{"formula": "monoclinic HfO2", "sg": "P2_1/c", "case": "oxygen vacancy defect, on O bonded to 4 Hf at 2.20 Å on average, magnetization 1 μB per cell at charge -1 and 2 μB per cell at charge -2", "xc": "r2SCAN", "remark": "the spin is unsure; one charge would lose its carrier to a band; such energies were too low in their lab check", "vertical photoionization energy (electron release from charge -2) [eV]": 0.42}